Computed values

DFT-PBEsol gives MgCd2Te3 (space group I-4m2) an elastic constant C13 of 34.13 GPa, an elastic constant C33 of 48.90 GPa, an elastic constant C44 of 18.28 GPa, a Poisson's ratio (Voigt–Reuss–Hill average) of 0.350, a vL (polycrystal) of 3.334 km/s and an aggregate shear-wave velocity VS of 1.601 km/s.